DFT results

compound	symmetry	method	average volume per atom [Å3/atom]
Ti5Co2B12	Immm	r²SCAN	8.3
LaRuF7	Cmmm	r2SCAN+rVV10	15.7